Simulation summary

When Li4MnZr2Cl12 (space group Cmmm) is calculated with PBEsol, at 300 K with vibrations, the atomic volume at 300 K with phonon contributions (PBEsol) is 22.18 Å3/atom.